Simulation summary

| Formula | Space group | System | experiment | Method | Remark | Result |
|---|---|---|---|---|---|---|
| Hf2SSe3 | Pmn21 | sheet, 3 layers | - | rVV10 | doubtful | ionization potential 5.64 eV |
| monoclinic Pt3SSe3Te2 | Cm, no. 8 | Bi-for-Te substitution (BiTe) (site 2 of 2), substituted fraction x = 1/12 | - | MS-PBEl | - | density of states within about 0.4 eV of the Fermi level 0.226 states/eV per atom |
| Mg4SiGe3P2As6 | P1 | - | - | DFT-HSE06 | - | energy of formation -0.38 eV per atom |
| orthorhombic B3Co6Ge2Hf3Si | Fmm2, no. 42 | - | - | PET-OMat-S (machine-learned potential) | - | shear modulus (Hill average) 108.9 GPa; Young's modulus (Hill average) 276.5 GPa; highest zone-centre vibration of the computed cell 519.4 cm⁻¹; energy of mixing from HfCo2BSi and HfCo2BGe in the I4mm structure 2.813 meV/atom; Poisson's ratio (Hill average) 0.270; longitudinal speed of sound in a polycrystal 5.863 km/s |
| tetragonal Ga3PtSr | I4mm, no. 107 | - | - | PET-OMat-S (machine-learned potential) | - | bulk modulus 67 GPa |
| orthorhombic F5InTi (010) surface | Imm2, no. 44 | 8.9-Å-thick slab | - | DFT-PBEsol | - | ionization potential 6.89 eV |
| ferroelectric lithium niobate | R3c, no. 161 | Br-for-O substitution (BrO), substituted fraction x = 1/24 | undoped LiNbO3 (R3c): optical gap = 3.8 eV (single crystal, approximate, absorption edge at 330 nm) | vdW-DF3-opt2 | - | calculated widest gap near the Fermi level 2.606 eV; calculated gap between filled and empty levels 0.000 eV |
| orthorhombic Cd3Mg2S4Se | Imm2, no. 44 | - | - | HSE03 | - | mean electron mass 0.20 electron masses |
| tetragonal Ru5SnTi4 (110) surface | P4/mmm, no. 123 | 8.7-Å-thick slab | - | r2SCAN+D3(BJ)-ATM | - | work function 4.52 eV |
| Ba2Pd4AuSb3 | P-4m2 | - | - | DFT-HSE06 | - | density of states within about 0.4 eV of the Fermi level 0.395 states/eV per atom |
| orthorhombic NbP6Ta4W | Imm2, no. 44 | neutral vacant P site (VP) (next to 1 Nb and 5 Ta), simulation box of 36 atoms | - | HISS | - | density of states within about 0.4 eV of the Fermi level 0.273 states/eV per atom |
| monoclinic AgBaCuSSe | C2/m, no. 12 | - | - | DFT-HSE06 | - | energy of formation -1.04 eV per atom |
| tetragonal As4W5 | I4/m, no. 87 | - | - | DFT-r2SCAN | - | calculated band gap 0.00 eV |
| Zr3CuAl3Si2 | P31m | Pb substituting for Al, 1 in 9 | - | DFT-HSE06 | - | density of states within about 0.4 eV of the Fermi level 0.309 states/eV per atom |
| tetragonal CNTi2W2 (100) surface | I-4m2, no. 119 | 4.2-Å-thick slab | - | DFT-r2SCAN | - | mean distance to the nearest neighbour 2.039 Å; distance between the film's outermost nuclei 2.857 Å; shortest distance between two atoms 1.973 Å |
| tetragonal HfNi2Si2 | P4/nmm, no. 129 | - | - | DFT-r2SCAN | - | density of states within about 0.4 eV of the Fermi level 0.424 states/eV per atom |